Computed values

Task: estimate the TASK result for P on Si's site near the interface of SiO2 on Si0.75Ge0.25(001) strained to Si (3.5 Å deep in Si₀.₇₅Ge₀.₂₅, measured from interface 1) (remark: one site in one model; shallow levels aren't counted).
Answer: charge state stable throughout the band gap of Si₀.₇₅Ge₀.₂₅ 1 e

Q: What does harmonic transition-state theory on r²SCAN+rVV10//rev-vdW-DF2 give for the reaction Cu(hfac)(vtms)* → Cu(vtms)* + hfac* on Al-terminated θ-CuAl2(001) precovered with 13.7 H per nm² (1.83 nm² cell, hfac: hexafluoroacetylacetonate, vtms: vinyltrimethylsilane, SiC5H12) (remark: the same calculation in rev-vdW-DF2 missed its lab check on clean surfaces' barriers; the surface itself rearranges; the layer rearranges into a higher form than its reference, and a lower one may exist; it may split as it lands; may include a further rebuilding of the surface; may be too fast, as any rise to the separated fragments isn't counted)?
A: The decadic logarithm of the forward rate coefficient in s⁻¹ at 200 °C is 11.8, the decadic logarithm of the forward rate coefficient in s⁻¹ at 300 °C is 12.0 and the decadic logarithm of the forward rate coefficient in s⁻¹ at 400 °C is 12.1.

Q: What does PBEsol ΔSCF on r²SCAN geometries give for the cadmium–phosphorus complex (CdIn–PIn) in zinc blende InP (F4̄3m, No. 216) (charge -1, atom: P with 3 P at 2.21 to 2.26 Å, part of the defect) (remark: such values missed their lab check, which had only other elements; one k-point can split like atoms by about 0.3 eV)?
A: The P 2p core-level shift (CLS) referenced to the ideal bulk crystal is 1.20 eV.

Q: What does PBEsol on r²SCAN geometries give for substitutional Ti on the Zr site in amorphous ZrB₂ (unweighted average over sites) (remark: not checked against measurements; a learned potential made the glass; sites were chosen for an easy hop of the host's atom)?
A: The binding energy to a neighboring Zr vacancy (positive = attractive) is -0.11 eV, the ΔE‡ for the hop into a neighboring Zr vacancy is 1.45 eV and the ΔQ relative to Zr self-diffusion (ΔEm − Eb, vacancy mechanism, Eb > 0 for attraction) is 0.16 eV.

Q: What does PBEsol on r²SCAN geometries give for La interstitial in a-SnO₂ (in charge state +3, mean value across supercells) (remark: not checked against measurements; a learned potential made the glass)?
A: The energy barrier to migrate 10 Å from the most stable site is 4.48 eV.

Task: estimate the transition-state theory on rev-vdW-DF2//r²SCAN+rVV10 result for the reaction GeH4(g) + NH2* → NH(GeH3)* + H2(g) (exchange with a surface group; the two bonds swap partners) at a surface Al atom on AlN(0001) surface with spectator H adatoms away from the reaction site (0.75 ML H coverage, H on an adjacent Al, 1.00 nm² surface cell) (remark: not checked against measurements; a higher saddle may lie on the way; a lower path may exist; the surface rearranged as it relaxed).
Answer: log₁₀ of the rate of crossing the barrier from the gas, per free site, in s⁻¹, at p = 1 Torr and T = 1100 °C -5.7, log₁₀ of the rate of crossing the barrier from the gas, per free site, in s⁻¹, at p = 1 Torr and T = 1350 °C -4.2, log₁₀ of the rate of crossing the barrier from the gas, per free site, in s⁻¹, at p = 1 Torr and T = 1600 °C -3.1, log10[k(1100 °C)/s⁻¹], starting from the adsorbed state 0.5, log10[k(1350 °C)/s⁻¹], starting from the adsorbed state 2.3 and log10[k(1600 °C)/s⁻¹], starting from the adsorbed state 3.6

Q: What does ωB97X-D3(BJ) give for the gas-phase abstraction pathway from CuCl + GeH₃ to Cu + GeH₃Cl?
A: The entropy of reaction at 298 K and 1 bar is -37.2 J/(mol K) and the ΣZPE(products) − ΣZPE(reactants) is 9.6 kJ mol⁻¹.

Q: What does HSE06 on r²SCAN geometries give for an O atom (bonded to 3 In; 3.18 Å from the defect) at an O vacancy with one H 3.6 Å away (charge -1; as H on metal; the missing O was bonded to 3 In and 1 Zn; the metals nearest to the vacant site are In at 1.7 Å, In at 2.0 Å, In at 2.3 Å, In at 3.5 Å and In at 3.9 Å) in amorphous In-Ga-Zn oxide (In:Ga:Zn = 10:1:1) (remark: such values missed their lab check; a learned potential made the glass; it may ionize in a larger cell; metals trap two of the electrons, and in HSE06 such forms are almost never as stable as charge +1)?
A: The ¹⁷O C_Q is 5.54 MHz.

Task: estimate the r²SCAN ΔSCF on r²SCAN+rVV10 geometries result for a C atom (in C8H24N4Ta; bonded to 3 H and N; one of 8 alike) of the adsorbed product of the step Ta(NMe2)5 → Ta(NMe2)4* + NMe2* on adsorbate-free W(110) (θ = 0.88 nm⁻²) (remark: its lab check passed, but had no case like this; the product may have lower forms).
Answer: EB(C 1s) (EF = 0, calibrated to one experimental line) 285.75 eV

Q: What does r2SCAN give for an In atom (bonded to 5 O; 2.98 Å from the defect) at interstitial H (charge +1; as a hydroxyl; nearest metals Ga at 2.2 Å, In at 2.6 Å, In at 3.0 Å, Ga at 3.1 Å and In at 3.2 Å) in amorphous indium-gallium oxide (3:1 In:Ga) (remark: not checked against measurements; a learned potential made the glass; without the cell's charged background, about 0.2 eV higher per unit of positive charge; with the core hole its sign may differ)?
A: The initial-state In 1s core-level shift (CLS) from the mean In binding energy in the defect-free film is 0.54 eV and the initial-state In 1s core-level binding energy shift relative to the same atom in the defect-free structure is 0.18 eV.

Task: estimate the HSE06 result for Cu on B's site in zinc-blende BAs (in its lowest form at each charge) (remark: not checked against measurements).
Answer: change in charged-state formation energy at EF = VBM, q = -2, hydrostatic ΔV/V = -1.5% 159 meV, change in charged-state formation energy at EF = VBM, q = -2, hydrostatic ΔV/V = +1.5% -157 meV, ΔEf at -2% biaxial strain in the (001) plane, lowest-energy defect orientation, q = -2, EF = E_VBM 94 meV, ΔEf at +2% biaxial strain in the (001) plane, lowest-energy defect orientation, q = -2, EF = E_VBM -715 meV, formation enthalpy change of the defect in charge state -2 with uniaxial loading along [110] to -1% strain, preferred orientation, Fermi energy at the valence-band edge -64 meV and formation enthalpy change of the defect in charge state -2 with uniaxial loading along [110] to +1% strain, preferred orientation, Fermi energy at the valence-band edge -176 meV

Q: What does LAK on r²SCAN geometries give for SnO₂ (P42/mnm) heavily doped with I to 1.1×10²¹ cm⁻³ (2.08% substitution of O) (neutral dopants repeated periodically, r2SCAN lattice constants of the undoped host, site symmetry m (Cs), SOC neglected) (remark: the same calculation in HSE06 missed its lab check; another form is close in energy, and other methods may prefer it)?
A: The calculated Δ(EC − EV) on doping for the host-like band edges is 0.174 eV.

Task: estimate the optB88-vdW//rev-vdW-DF2 result for the reaction HfF* + H* → Hf* + HF* on Si-terminated HfSi(210) (axes b < c < a) (remark: this method puts whole depositions too far uphill).
Answer: ΔrE for separately adsorbed species 2.37 eV

Q: What does harmonic transition-state theory on optB88-vdW//rev-vdW-DF2 give for the reaction CH3OH* → CH3O* + H* on Ru(0001) precovered with 1.3 dmbd per nm² (1.59 nm² cell, dmbd: 2,3-dimethylbutadiene) (remark: the same calculation in rev-vdW-DF2 missed its lab check on clean surfaces' barriers; any barrier to entering the layer is left out)?
A: The log10(reaction probability per collision from the gas) at 300 °C, site blocking by the layer ignored is -1.3.

Q: What does HSE06 + one-dimensional multiphonon theory give for yttrium replacing zirconium (YZr) in monoclinic ZrO₂ (P2₁/c, No. 14) (spin-polarized, total moment 1 μB at charge state 0 and 0 μB at charge state -1) (remark: the same atoms are lower as another defect; the host also self-traps holes; from an extrapolated curve; near or past the s-wave limit, so it only shows fast capture; such values missed their lab check badly, and real capture can be far faster)?
A: The direct nonradiative multiphonon hole capture cross section at T = 300 K, initial charge state -1 is 1.9e-13 cm², the direct nonradiative multiphonon hole capture cross section at T = 150 K, initial charge state -1 is 2e-13 cm², the direct nonradiative multiphonon hole capture cross section at T = 450 K, initial charge state -1 is 1.8e-13 cm², the hole trapping coefficient at 300 K via direct multiphonon emission, trap charge state -1 prior to capture is 1.2e-06 cm³/s and the local Arrhenius activation energy of the cross-section for capturing a hole at charge -1, near 300 K is 0.00 eV.

Task: estimate the RPBE on r²SCAN geometries result for a recoiling Mo atom in MoS2 (2H polytype, bonded to 6 S, 150-atom cell at 0 K, at r2SCAN+rVV10's lattice, kicked along [-1 0.5 0.5 0.29], 24° from pointing at a bonded neighbour, on a line that passes 1.0 Å from the S atom 2.2 Å ahead, one trajectory after a recoil of 20.6 eV) (remark: not checked against measurements; run without spin, though a magnetic state lies lower).
Answer: stored defect energy after relaxation 8.51 eV

Task: estimate the LDA result for antipolar orthorhombic (Pbca) HfO2 with Sr on 3.12% of the cation sites and compensating vacancies on 1.56% of the O sites (clamped to the polar phase's (001) plane at +2% biaxial strain, in its own lowest orientation, one quasi-random Hf31SrO63 cell) (remark: not checked against measurements).
Answer: shortest axis of the pseudocubic unit cell 4.886 Å, intermediate pseudo-cubic cell parameter 5.082 Å and longest edge of the pseudocubic cell 5.297 Å

Q: What does ωB97M-V/SMD//B3LYP-D4 give for the aqueous cleavage of the Si-H bond of Si(CH3)3-H (a cluster model of hydrogen-rich SiC or SiCO) by HF (3 further explicit waters, etchant at 1 mol/L, direct path with no adduct) (remark: this method missed its lab check)?
A: The Gibbs free energy of the reactant complex relative to the separated reactants at 25 °C is 25.3 kJ mol⁻¹, the free energy barrier measured from the isolated reactants at 25 °C for forming Si–F and breaking Si–H with 4 H transfers is 127.5 kJ mol⁻¹ and the free energy of the product complex with respect to the isolated reactants at 25 °C is -78.3 kJ mol⁻¹.

Q: What does rev-vdW-DF2 give for an ordered monolayer of the thiol C12H23F3S (R-SH → RS* + ½ H2, R = 12,12,12-trifluorododecyl) on bare Rh(111) substrate (molecular coverage 4.02 nm⁻², 1 per periodic cell) (remark: not checked against measurements)?
A: The energy change per molecule on reaction of the gas with the uncoated surface (negative if energy is released) is -3.03 eV, the monolayer formation energy per unit area from the uncoated surface and the gas (negative if favourable) is -12.2 eV/nm² and the Φ_bare is 5.47 eV.

Q: What does HSE06 give for indium replacing hafnium (InHf) in polar orthorhombic HfO₂ (Pca2₁, No. 29) (charge 0, spin 1/2, about C1 symmetry, nucleus: O with 2 Hf at 2.04 to 2.14 Å, 1 O at 2.32 Å and 1 In at 2.47 Å, with the most spin) (remark: a lower, rearranged state exists; the electron may be partly the host's own)?
A: The principal component of A(¹⁷O) with the smallest absolute value is 41.3 MHz, the oxygen-17 hyperfine interaction tensor eigenvalue with the middle absolute value is 42.8 MHz, the ¹⁷O A-tensor eigenvalue of largest magnitude is -214 MHz and the core contribution to the ¹⁷O Fermi contact term is 73.4 MHz.

Task: estimate the ωB97M-V/SMD//B3LYP-D4 result for the aqueous cleavage of the Si-O bond of Si(OH)3-OB(OH)3⁻ (a cluster model of borosilicate glass) by HF with HCl (explicit solvation by 3 extra waters, 1 molar etchant in preassociated form, associative channel) (remark: this method missed its lab check).
Answer: gas-phase electronic term ΔE‡_gas of the Gibbs energy of activation at 25 °C 11.1 kJ mol⁻¹, ΔΔG‡_solv (continuum model, 25 °C) 21.1 kJ mol⁻¹, zero-point energy contribution to the Gibbs free energy of activation at 25 °C 3.3 kJ mol⁻¹, thermal enthalpy contribution to the Gibbs free energy of activation at 25 °C -2.5 kJ mol⁻¹ and activation entropy term −TΔS‡ at 25 °C 7.2 kJ mol⁻¹

Task: estimate the HISS result for the fluorine–hydrogen complex (F(O)–Hᵢ) in α-quartz SiO₂ (P3₂21, No. 154) (M_tot = 0 μ_B at q = +2, M_tot = 1 μ_B at q = +1, metastable state at q = +1) (remark: one charge is never the lowest (negative U); the pair isn't bound at some charges; the carrier changes its orbital on the way; one vibration describes it poorly; from an extrapolated curve; such barriers missed their lab check, and real ones can be far lower).
Answer: activation barrier for capture of an electron at charge +2, Marcus model 0.03 eV and hole capture barrier from Marcus theory (initial charge state +1) 0.73 eV

Task: estimate the LAK on r²SCAN geometries result for an O atom (bonded to 2 Ga and 1 Zn; 3.40 Å from the defect) at interstitial H (charge +1; as a hydroxyl; nearest metals Zn at 2.4 Å, In at 2.5 Å, Zn at 2.6 Å, Ga at 2.8 Å and Zn at 3.5 Å) in a-InGaZnO (In:Ga:Zn = 1:3:2) (remark: such values missed their lab check; a learned potential made the glass).
Answer: ¹⁷O C_Q 4.79 MHz

Task: estimate the r²SCAN+rVV10 on rescaled r²SCAN geometries result for sulfur at an interstitial site (Sᵢ) in titanium carbide TiC (Fm3̄m, No. 225) (lowest-energy site, S referenced to gas-phase S₂) (remark: not checked against measurements; the lowest interstitial has a host atom off its site, which may take a high barrier to reach; in the undisturbed crystal it would dissolve less, bind to vacancies much more strongly and perhaps move faster).
Answer: solution energy without ZPE correction 2.34 eV and energy of dissolution (r2SCAN ZPVE included) 2.39 eV

Task: estimate the r²SCAN+rVV10 result for a gain peak (mostly the antisymmetric C-H stretch of CH3 bonded to Si) in the infrared difference spectrum (after less before, reacting groups only, field normal to the surface, 20 cm-1 line width) of the step O-H* + SiMe3(NMe2) → O-SiMe3* + HNMe2 on Si(111)–OH at 100% coverage of the Si atop sites (in-plane cell area of 1.2 nm²) (remark: not checked against measurements; an idealized termination; the product may have lower forms).
Answer: ΔIIR gained per cell (equal-height single line) 10 km/mol

Q: What does a mean-field microkinetic model on rev-vdW-DF2 (worse than guessing on published processes) give for thermal ALD of CoAl on Al/Co-terminated CoAl(110) from Co(tmeda)Cl2, then Al(N(CH3)2)3, then H2 (doses: 10 Pa for 2 s then 100 Pa for 10 s then 100 Pa for 10 s, with 5 s purges, tmeda: tetramethylethylenediamine) (remark: this model missed its lab check; the model has no sink for the precursor's carbon, so any that stays limits growth; no growth of CoAl, with solid AlN favoured; that may be false, as this functional puts deposition too far uphill)?
A: The net Al atom uptake per ALD cycle at 100 °C is 0.0070 atoms/nm², the net Co atom uptake per ALD cycle at 100 °C is 0.00 atoms/nm², the net Al atom uptake per ALD cycle at 200 °C is 0.13 atoms/nm² and the net Co atom uptake per ALD cycle at 200 °C is 0.13 atoms/nm².

Q: What does r²SCAN molecular dynamics give for the Ga primary knock-on atom (PKA) in gallium antimonide GaSb (F4̄3m, No. 216) (one simulation of a primary knock-on atom with 4 bonds to antimony, 0 K cell of 144 atoms, launched with 13.1 eV roughly 3° off [100] and 53° from head-on toward a bonded neighbor, launch line passing 2.0 Å from the antimony atom 4.7 Å ahead)?
A: The PKA kinetic energy at t = 655.84 fs is 0.12 eV, the PKA kinetic energy at t = 978.34 fs is 0.40 eV and the PKA kinetic energy at t = 1465.84 fs is 0.32 eV.

Task: estimate the r2SCAN result for Mg at the Rh(111)/3C-SiC(111) coincidence interface with Si-terminated SiC (solute at the most open of the Rh sites, 0.75 nm² of interface per solute, matching 4:3 surface unit cells, rotated 30°, SiC at 0.7% and 0.7% strain) (remark: not checked against measurements; an idealized interface, with no sites tried inside the SiC).
Answer: energy change on moving the solute from a substitutional site in bulk Rh to the segregation site 0.42 eV

Task: estimate the binary-encounter-Bethe (BEB) theory on Hartree-Fock orbitals with an ωB97M-V threshold result for gaseous MoO3 (name: molybdenum trioxide) (remark: not checked against measurements).
Answer: ionization rate constant Kiz for Maxwellian electrons at Te = 2 eV 8.4e-17 m³/s, ionization rate constant Kiz for Maxwellian electrons at Te = 3 eV 9e-16 m³/s and ionization rate constant Kiz for Maxwellian electrons at Te = 5 eV 7.3e-15 m³/s

Q: What does RPBE//rev-vdW-DF2 give for the reaction cyclo[CH(CH3)CH2CH2CH2CH2]* → cyclo[C(CH3)CH2CH2CH2CH2]* + H* on Hf/N-terminated HfN(100) (remark: not checked against measurements)?
A: The ΔrE for separately adsorbed species is 0.09 eV.

Q: What does RPBE on r²SCAN+rVV10 geometries give for a shorted capacitor of wurtzite Al0.67Sc0.33N (0001) between Ti-ended TiN(111) electrodes (8 cation planes thick, ordered alloy with zigzag chains of the rarer cation, rock-salt TiN strained to fit the film, abrupt single-domain model, with Al in place of all the outermost cations at its top interface, polarized away from the top interface) (remark: not checked against measurements; the electrode is strained by up to 5.6%)?
A: The Φn(top interface) − Φn(stoichiometric top interface) is -0.04 eV.

Task: estimate the RPBE//rev-vdW-DF2 result for the surface reaction N₂H₄* → NH₂NH* + H* over Ir(111) in the presence of 1.9 adsorbed acac groups per nm² (1.61 nm² cell, acac: acetylacetonate) (remark: not checked against measurements).
Answer: ΔrE for separately adsorbed species 0.25 eV